Compound	System	Functional	Remark	Valence band maximum with respect to the top-surface vacuum level [eV]	CBM energy referenced to the top-surface vacuum level [eV]
an SnS-type monolayer of SnTe	at +4% strain along the armchair axis with the other axis held, relaxed from a polar start	PBEsol	not checked against measurements	-4.147	-3.578